Computed values

r2SCAN+rVV10 gives a surface O atom (bonded to Ga, and to Si of the adsorbate; 1.0 Å below the adsorbate-free surface's top heavy atom) beside reacted SiCl4 (split into Cl3Si (on O) and Cl (on Ga)) on amorphous InGaZnO4 with 6.9 OH groups/nm² (coverage 0.86 per nm²) (remark: one small patch, and a learned potential made the glass; the surface is metastable, as it has a lower form; other products may be lower) a length of the O–Ga bond of 1.90 Å and a substrate–adsorbate bond distance d(O–Si) of 1.58 Å.